Relaxed structures from a DFT study of these cases:
- H2O adsorbed on a full inhibitor layer of 2,2,6,6-tetramethyl-3,5-heptanedione (enol) (bound by Hthd + OH* → C11H19O2* + H2O; 1.7 per nm²) on amorphous HfO2 with 6.7 OH per nm²
- the reaction C11H19O2* + H2O → Hthd + OH* at a full inhibitor layer of 2,2,6,6-tetramethyl-3,5-heptanedione (enol) (bound by Hthd + OH* → C11H19O2* + H2O; 1.7 per nm²) on amorphous HfO2 with 6.7 OH per nm²

They can include metastable forms and reference structures, such as a clean host or a free molecule. Learned potentials proposed many of the starting structures, and made any amorphous part.

A slab (C22H52Hf28O66), relaxed in r2SCAN+rVV10 with the first 49 atoms held:
168
Lattice="11.0452 0 0 -0.3012 10.8186 0 0 0 32.5" pbc="T T F"
H 3.936 6.808 6
O 4.147 7.473 6.655
H 0.503 1.544 7.021
H 2.618 3.776 7.005
O 1.034 0.885 7.479
O 1.971 3.436 7.627
H 6.892 8.544 7.691
O 1.544 9.102 7.869
O 9.528 8.735 8.066
Hf 3.057 7.979 8.209
H 4.377 10.627 8.22
O 2.018 6.307 8.3
O 4.565 9.685 8.312
O 6.901 8.257 8.61
Hf -0.088 9.996 8.559
O 10.165 4.413 8.75
Hf 2.333 1.742 8.914
O 4.261 1.958 8.916
Hf 1.026 4.792 8.981
H 6.879 6.044 8.958
O 9.872 0.572 9.287
O 6.962 5.309 9.578
O 7.571 2.533 9.751
Hf 8.725 8.243 9.782
O 1.72 0.124 9.932
Hf 5.617 9.168 10.042
O 1.548 3.061 10.13
Hf 8.717 4.309 10.109
O 3.958 7.954 10.117
Hf 5.618 2.347 10.356
O 9.403 6.454 10.389
O 10.53 9.066 10.431
O 5.564 0.263 10.567
Hf 8.797 1.012 10.78
O 7.66 9.826 10.836
O 0.983 5.385 10.872
O 5.046 4.194 10.951
O 6.887 7.56 10.973
O 9.74 2.813 11.216
Hf 6.206 5.764 11.69
O 1.466 8.172 11.661
Hf 0.733 10.249 11.7
Hf -0.152 6.857 11.828
Hf 0.517 3.438 11.92
O 7.726 4.499 11.956
O 4.279 2.079 12.061
O 6.846 1.814 12.203
Hf 3.387 7.977 12.179
O 5.192 9.052 12.168
O 9.957 0.183 12.25
O 1.008 1.495 12.35
O 4.187 6.143 12.372
O 10.263 5.052 12.581
O 2.777 10.155 12.569
Hf 5.192 0.314 12.659
Hf 4.034 3.945 12.803
O 9.409 8.123 12.784
Hf 7.382 8.721 12.76
O 2.053 4.12 13.153
O 6.81 6.883 13.46
Hf 7.419 3.149 13.634
O 5.775 4.352 13.643
O 6.679 10.454 13.59
O 0.442 9.898 13.714
O 0.394 6.855 13.917
Hf 10.719 1.065 13.965
O -0.089 3.15 14.138
O 3.053 8.082 14.307
O 8.804 1.749 14.382
O 4.392 0.131 14.524
O 3.792 2.787 14.611
Hf 10.187 5.136 14.556
Hf 10.131 8.607 14.728
Hf 2.219 10.1 14.738
O 8.238 4.722 14.846
O 7.952 8.76 14.874
Hf 1.842 3.314 15.04
O 1.487 1.228 15.076
O 6.446 1.933 15.059
H 4.695 7.954 15.139
H 5.719 4.964 15.169
Hf 7.858 0.158 15.311
O 3.243 5.235 15.345
O 9.626 10.516 15.305
Hf 1.852 6.795 15.387
Hf 7.39 6.759 15.397
O 9.462 6.826 15.555
O 5.462 8.059 15.746
O 0.731 4.964 15.794
Hf 4.662 1.577 15.94
O 0.978 8.618 15.868
H 5.503 9.017 15.955
O 5.845 5.444 16.05
O 5.785 10.767 16.552
O 3.263 0.05 16.706
O 2.844 3.101 16.946
H 10.89 1.335 16.98
H 6.254 3.357 17.094
Hf 4.115 4.973 17.12
H 2.506 0.324 17.233
O 5.331 3.156 17.297
H 8.554 4.811 17.433
O 2.575 6.511 17.355
O 7.639 7.416 17.427
O 8.091 10.419 17.41
H 5.997 10.494 17.45
H 9.315 1.909 17.564
H 2.48 2.963 17.828
H 10.862 5.922 17.839
C 10.302 1.558 17.872
H 2.453 7.096 18.105
C 9.052 10.041 18.14
C 8.619 7.521 18.225
H 0.712 10.126 18.233
H 10.785 2.378 18.414
H 5.969 8.685 18.412
H 3.432 8.856 18.437
C 8.299 5.027 18.475
H 7.219 5.164 18.541
O 4.917 6.445 18.526
C 9.313 8.709 18.51
C 10.217 0.33 18.782
C 10.553 6.013 18.881
C 9.043 6.254 19.001
H 8.578 4.154 19.071
O 3.455 4.255 19.09
C 0.296 10.67 19.086
H 10.142 8.583 19.188
H 1.234 0.713 19.31
H 0.095 6.808 19.348
H 10.807 5.077 19.386
C 3.414 8.852 19.529
C 5.895 8.943 19.466
H 5.774 10.025 19.579
C 4.648 6.752 19.73
H 8.497 1.103 19.87
H 2.524 8.326 19.891
H 6.837 8.667 19.944
H 3.335 9.893 19.851
H 3.72 1.929 19.967
H 0.341 10.012 19.957
C 9.5 0.726 20.085
H 1.43 3.086 20.137
C 4.707 8.238 20.11
C 3.653 4.586 20.302
C 8.666 6.446 20.481
H 10.062 1.517 20.591
H 7.585 6.552 20.599
C 4.195 5.815 20.675
H 9.111 10.693 20.764
H 9.15 7.325 20.911
C 3.916 2.234 20.996
H 4.998 2.341 21.112
H 8.981 5.567 21.05
C 1.679 3.356 21.164
C 3.193 3.549 21.328
H 1.137 4.271 21.415
C 4.733 8.475 21.621
H 3.574 1.445 21.67
H 4.18 6.09 21.715
H 1.332 2.558 21.824
H 4.844 9.546 21.806
H 5.578 7.967 22.093
H 3.813 8.15 22.109
C 3.501 3.945 22.769
H 4.569 4.116 22.918
H 2.961 4.846 23.066
H 3.193 3.14 23.44

A slab (C22H52Hf28O66), relaxed in r2SCAN+rVV10 with the first 49 atoms held:
168
Lattice="11.0452 0 0 -0.3012 10.8186 0 0 0 32.5" pbc="T T F"
H 3.936 6.808 6
O 4.147 7.473 6.655
H 0.503 1.544 7.021
H 2.618 3.776 7.005
O 1.034 0.885 7.479
O 1.971 3.436 7.627
H 6.892 8.544 7.691
O 1.544 9.102 7.869
O 9.528 8.735 8.066
Hf 3.057 7.979 8.209
H 4.377 10.627 8.22
O 2.018 6.307 8.3
O 4.565 9.685 8.312
O 6.901 8.257 8.61
Hf -0.088 9.996 8.559
O 10.165 4.413 8.75
Hf 2.333 1.742 8.914
O 4.261 1.958 8.916
Hf 1.026 4.792 8.981
H 6.879 6.044 8.958
O 9.872 0.572 9.287
O 6.962 5.309 9.578
O 7.571 2.533 9.751
Hf 8.725 8.243 9.782
O 1.72 0.124 9.932
Hf 5.617 9.168 10.042
O 1.548 3.061 10.13
Hf 8.717 4.309 10.109
O 3.958 7.954 10.117
Hf 5.618 2.347 10.356
O 9.403 6.454 10.389
O 10.53 9.066 10.431
O 5.564 0.263 10.567
Hf 8.797 1.012 10.78
O 7.66 9.826 10.836
O 0.983 5.385 10.872
O 5.046 4.194 10.951
O 6.887 7.56 10.973
O 9.74 2.813 11.216
Hf 6.206 5.764 11.69
O 1.466 8.172 11.661
Hf 0.733 10.249 11.7
Hf -0.152 6.857 11.828
Hf 0.517 3.438 11.92
O 7.726 4.499 11.956
O 4.279 2.079 12.061
O 6.846 1.814 12.203
Hf 3.387 7.977 12.179
O 5.192 9.052 12.168
O 9.953 0.185 12.255
O 1.008 1.494 12.352
O 4.184 6.143 12.371
O 10.262 5.052 12.58
O 2.775 10.153 12.568
Hf 5.196 0.317 12.659
Hf 4.031 3.946 12.8
O 9.411 8.123 12.782
Hf 7.382 8.717 12.761
O 2.049 4.124 13.155
O 6.809 6.88 13.459
Hf 7.416 3.15 13.636
O 5.774 4.356 13.639
O 6.678 10.451 13.594
O 0.439 9.901 13.715
O 0.397 6.853 13.916
Hf 10.719 1.066 13.971
O 10.953 3.149 14.138
O 3.054 8.082 14.311
O 8.801 1.748 14.392
O 4.389 0.142 14.517
O 3.786 2.796 14.604
Hf 10.188 5.136 14.555
Hf 10.131 8.61 14.727
Hf 2.224 10.097 14.732
O 8.237 4.724 14.85
O 7.955 8.754 14.868
O 6.434 1.939 15.045
Hf 1.841 3.312 15.042
O 1.483 1.231 15.084
H 4.695 7.943 15.146
H 5.704 4.973 15.17
Hf 7.852 0.156 15.313
O 9.627 10.522 15.324
O 3.243 5.244 15.358
Hf 1.846 6.795 15.393
Hf 7.398 6.751 15.399
O 9.469 6.828 15.551
O 5.462 8.066 15.75
O 0.729 4.961 15.796
Hf 4.654 1.588 15.939
O 0.975 8.617 15.864
H 5.499 9.027 15.925
O 5.837 5.451 16.05
O 6.092 0.005 16.563
O 3.289 0.03 16.689
O 2.852 3.093 16.945
H 9.829 1.62 17.069
H 6.25 3.369 17.105
Hf 4.112 4.978 17.13
H 0.641 0.002 17.322
H 2.554 0.249 17.269
O 5.327 3.166 17.299
O 2.555 6.505 17.37
O 7.651 7.298 17.445
O 8.031 10.21 17.359
H 5.942 10.469 17.444
H 8.47 4.685 17.54
H 2.489 2.937 17.824
H 10.797 5.768 17.881
C 9.65 1.588 18.146
H 2.404 7.073 18.127
C 8.969 9.915 18.145
H 8.591 1.781 18.327
C 8.604 7.413 18.275
H 5.949 8.641 18.348
C 0.525 0.035 18.407
H 3.39 8.944 18.369
O 4.898 6.441 18.549
H 10.224 2.401 18.599
C 8.214 4.942 18.573
H 7.141 5.133 18.621
C 9.272 8.608 18.568
C 10.092 0.253 18.741
H 1.114 0.862 18.815
H 0.613 9.921 18.816
C 10.505 5.878 18.927
O 3.418 4.248 19.104
C 9.002 6.153 19.07
H 8.444 4.08 19.201
H 10.076 8.525 19.285
H 10.749 4.943 19.442
H 0.07 6.668 19.373
C 5.886 8.92 19.397
C 3.401 8.996 19.46
H 5.848 10.009 19.496
C 4.501 6.828 19.698
H 3.408 10.057 19.729
H 2.484 8.556 19.864
H 6.803 8.582 19.882
C 4.653 8.314 20.049
H 2.821 2.029 20.137
H 1.285 2.907 20.081
C 9.876 0.288 20.262
C 3.368 4.723 20.277
H 8.814 0.387 20.501
C 3.832 5.999 20.605
C 8.654 6.375 20.552
H 10.401 1.147 20.688
C 2.11 2.605 20.732
H 7.578 6.515 20.683
H 9.948 10.204 20.746
H 9.168 7.245 20.965
H 8.949 5.494 21.13
C 2.778 3.822 21.366
H 1.707 1.954 21.51
H 0.951 4.991 21.593
H 3.648 6.366 21.6
C 4.7 8.578 21.556
H 4.697 2.833 21.661
H 4.916 9.637 21.72
H 5.487 7.997 22.041
H 3.751 8.362 22.051
C 1.748 4.578 22.215
C 3.945 3.359 22.253
H 4.43 4.205 22.742
H 2.2 5.395 22.777
H 1.298 3.891 22.936
H 3.576 2.678 23.025

A slab (C22H50Hf28O65), relaxed in r2SCAN+rVV10 with the first 49 atoms held:
165
Lattice="11.0452 0 0 -0.3012 10.8186 0 0 0 32.5" pbc="T T F"
H 3.936 6.808 6
O 4.147 7.473 6.655
H 0.503 1.544 7.021
H 2.618 3.776 7.005
O 1.034 0.885 7.479
O 1.971 3.436 7.627
H 6.892 8.544 7.691
O 1.544 9.102 7.869
O 9.528 8.735 8.066
Hf 3.057 7.979 8.209
H 4.377 10.627 8.22
O 2.018 6.307 8.3
O 4.565 9.685 8.312
O 6.901 8.257 8.61
Hf -0.088 9.996 8.559
O 10.165 4.413 8.75
Hf 2.333 1.742 8.914
O 4.261 1.958 8.916
Hf 1.026 4.792 8.981
H 6.879 6.044 8.958
O 9.872 0.572 9.287
O 6.962 5.309 9.578
O 7.571 2.533 9.751
Hf 8.725 8.243 9.782
O 1.72 0.124 9.932
Hf 5.617 9.168 10.042
O 1.548 3.061 10.13
Hf 8.717 4.309 10.109
O 3.958 7.954 10.117
Hf 5.618 2.347 10.356
O 9.403 6.454 10.389
O 10.53 9.066 10.431
O 5.564 0.263 10.567
Hf 8.797 1.012 10.78
O 7.66 9.826 10.836
O 0.983 5.385 10.872
O 5.046 4.194 10.951
O 6.887 7.56 10.973
O 9.74 2.813 11.216
Hf 6.206 5.764 11.69
O 1.466 8.172 11.661
Hf 0.733 10.249 11.7
Hf -0.152 6.857 11.828
Hf 0.517 3.438 11.92
O 7.726 4.499 11.956
O 4.279 2.079 12.061
O 6.846 1.814 12.203
Hf 3.387 7.977 12.179
O 5.192 9.052 12.168
O 9.949 0.188 12.258
O 1.004 1.492 12.359
O 4.176 6.143 12.363
O 10.26 5.047 12.574
O 2.78 10.169 12.568
Hf 5.189 0.32 12.668
Hf 4.025 3.952 12.794
O 9.405 8.117 12.807
Hf 7.367 8.707 12.774
O 2.039 4.129 13.151
O 6.801 6.868 13.461
Hf 7.398 3.151 13.623
O 5.77 4.381 13.63
O 6.678 10.444 13.616
O 0.438 9.9 13.72
O 0.412 6.831 13.901
Hf 10.707 1.059 13.976
O 10.952 3.141 14.13
O 2.999 8.1 14.281
O 8.79 1.76 14.425
O 4.392 0.159 14.534
Hf 10.238 5.115 14.55
O 3.772 2.795 14.568
Hf 10.139 8.617 14.739
Hf 2.243 10.087 14.727
O 8.265 4.726 14.862
O 7.896 8.68 14.898
O 6.406 1.948 14.991
Hf 1.848 3.299 15.035
O 1.468 1.224 15.1
H 5.535 5.322 15.089
Hf 7.801 0.189 15.338
O 3.225 5.228 15.34
O 9.578 10.502 15.299
Hf 7.529 6.674 15.361
Hf 1.858 6.814 15.366
O 9.557 6.81 15.579
O 0.748 4.937 15.804
Hf 4.637 1.622 15.946
O 0.957 8.617 15.868
O 5.725 5.771 15.966
O 3.309 0.025 16.704
O 6.153 0.302 16.723
O 2.913 3.064 16.929
H 6.311 3.485 16.898
H 9.838 1.523 17.043
O 5.393 3.323 17.144
Hf 4.109 5.033 17.103
H 2.572 0.232 17.286
O 2.554 6.541 17.349
O 8.01 10.095 17.317
O 7.616 7.21 17.416
H 5.748 10.416 17.367
H 0.344 10.724 17.395
H 8.446 4.602 17.532
H 2.554 2.912 17.81
H 10.758 5.696 17.92
C 9.6 1.501 18.109
H 2.421 7.139 18.086
C 8.921 9.826 18.135
H 8.529 1.679 18.233
C 8.552 7.332 18.275
H 5.927 8.701 18.399
O 4.892 6.507 18.517
H 3.362 8.896 18.494
C 0.174 10.781 18.472
H 10.138 2.326 18.583
C 8.166 4.857 18.559
H 7.091 5.038 18.589
C 9.21 8.522 18.588
C 10.027 0.178 18.74
H 1.042 0.804 18.89
H 0.551 9.861 18.922
C 10.444 5.803 18.96
O 3.5 4.267 19.063
C 8.937 6.072 19.073
H 8.389 3.994 19.188
H 9.991 8.442 19.33
H -0.007 6.6 19.414
H 10.684 4.873 19.483
C 5.861 8.974 19.451
H 5.741 10.058 19.547
C 3.376 8.879 19.586
C 4.63 6.789 19.727
H 3.87 1.937 19.922
H 6.811 8.704 19.916
H 3.298 9.916 19.922
H 2.5 8.34 19.966
H 1.533 2.995 20.091
C 4.688 8.268 20.123
C 9.757 0.24 20.251
C 3.691 4.592 20.278
H 8.69 0.372 20.45
C 8.556 6.288 20.548
H 10.292 1.091 20.683
C 4.197 5.832 20.663
H 7.477 6.429 20.655
H 9.787 10.153 20.762
C 4.056 2.249 20.951
H 9.061 7.156 20.975
H 5.132 2.408 21.062
C 1.769 3.267 21.121
H 8.838 5.406 21.129
C 3.272 3.527 21.292
H 1.186 4.154 21.379
H 3.755 1.442 21.624
C 4.757 8.489 21.635
H 4.185 6.094 21.706
H 1.457 2.448 21.774
H 4.87 9.558 21.829
H 5.616 7.978 22.076
H 3.851 8.157 22.145
C 3.557 3.923 22.738
H 4.616 4.135 22.895
H 2.98 4.8 23.038
H 3.276 3.102 23.401

A slab (C11H32Hf28O64), relaxed in r2SCAN+rVV10 with the first 49 atoms held:
135
Lattice="11.0452 0 0 -0.3012 10.8186 0 0 0 32.5" pbc="T T F"
H 3.936 6.808 6
O 4.147 7.473 6.655
H 0.503 1.544 7.021
H 2.618 3.776 7.005
O 1.034 0.885 7.479
O 1.971 3.436 7.627
H 6.892 8.544 7.691
O 1.544 9.102 7.869
O 9.528 8.735 8.066
Hf 3.057 7.979 8.209
H 4.377 10.627 8.22
O 2.018 6.307 8.3
O 4.565 9.685 8.312
O 6.901 8.257 8.61
Hf -0.088 9.996 8.559
O 10.165 4.413 8.75
Hf 2.333 1.742 8.914
O 4.261 1.958 8.916
Hf 1.026 4.792 8.981
H 6.879 6.044 8.958
O 9.872 0.572 9.287
O 6.962 5.309 9.578
O 7.571 2.533 9.751
Hf 8.725 8.243 9.782
O 1.72 0.124 9.932
Hf 5.617 9.168 10.042
O 1.548 3.061 10.13
Hf 8.717 4.309 10.109
O 3.958 7.954 10.117
Hf 5.618 2.347 10.356
O 9.403 6.454 10.389
O 10.53 9.066 10.431
O 5.564 0.263 10.567
Hf 8.797 1.012 10.78
O 7.66 9.826 10.836
O 0.983 5.385 10.872
O 5.046 4.194 10.951
O 6.887 7.56 10.973
O 9.74 2.813 11.216
Hf 6.206 5.764 11.69
O 1.466 8.172 11.661
Hf 0.733 10.249 11.7
Hf -0.152 6.857 11.828
Hf 0.517 3.438 11.92
O 7.726 4.499 11.956
O 4.279 2.079 12.061
O 6.846 1.814 12.203
Hf 3.387 7.977 12.179
O 5.192 9.052 12.168
O 9.948 0.188 12.255
O 0.996 1.492 12.353
O 4.182 6.128 12.358
O 2.78 10.175 12.536
Hf 5.194 0.304 12.646
O 10.27 5.047 12.568
Hf 4.032 3.958 12.818
O 9.4 8.112 12.802
Hf 7.369 8.703 12.772
O 2.055 4.045 13.158
O 6.788 6.866 13.468
Hf 7.445 3.125 13.62
O 5.789 4.324 13.637
O 6.69 10.442 13.598
O 0.442 9.908 13.712
O 0.402 6.855 13.896
Hf 10.728 1.068 13.973
O 10.946 3.16 14.157
O 2.993 8.134 14.261
O 8.813 1.735 14.404
O 4.396 0.125 14.499
Hf 10.24 5.137 14.542
Hf 10.147 8.606 14.733
Hf 2.227 10.091 14.729
O 3.8 2.847 14.817
O 8.277 4.733 14.814
O 7.897 8.689 14.898
O 6.469 1.908 15.033
H 5.677 5.106 14.965
O 1.479 1.251 15.099
Hf 1.835 3.323 15.088
O 3.229 5.32 15.151
Hf 7.863 0.123 15.326
O 9.613 10.491 15.291
Hf 7.517 6.65 15.367
Hf 1.875 6.83 15.361
O 9.537 6.814 15.597
O 0.737 5.007 15.807
Hf 4.758 1.484 15.94
O 5.801 5.558 15.876
O 0.953 8.645 15.857
O 3.303 0.014 16.681
O 6.199 0.11 16.683
Hf 4.13 4.945 16.939
H 10.228 1.349 17.102
O 2.485 3.526 17.168
H 2.606 0.239 17.305
H 8.552 4.624 17.339
O 2.724 6.565 17.282
O 8.095 10.127 17.337
H 5.838 10.206 17.311
O 5.056 3.053 17.39
O 7.486 7.247 17.41
H 1.735 3.953 17.602
H 0.462 10.219 17.704
H 5.924 3.154 17.792
H 10.728 5.829 17.99
C 9.879 1.405 18.135
H 8.825 1.694 18.132
H 2.718 7.093 18.081
C 8.915 9.797 18.223
C 8.17 4.793 18.35
H 7.087 4.911 18.302
C 8.417 7.313 18.299
H 10.442 2.192 18.643
O 4.922 5.686 18.593
H 5.353 6.531 18.726
C 9.065 8.476 18.7
C 0.226 10.499 18.734
C 10.094 0.076 18.854
H 8.404 3.904 18.94
H 1.151 0.527 19.041
C 10.339 5.822 19.01
C 8.813 6.007 19.017
H 0.479 9.651 19.373
H 10.58 4.858 19.468
H 9.798 8.348 19.482
H 10.856 6.594 19.582
C 9.702 0.232 20.331
H 8.654 0.528 20.428
C 8.301 6.091 20.465
H 7.212 6.184 20.489
H 10.318 1.007 20.794
H 9.545 10.125 20.888
H 8.57 5.177 21.001
H 8.733 6.94 20.997
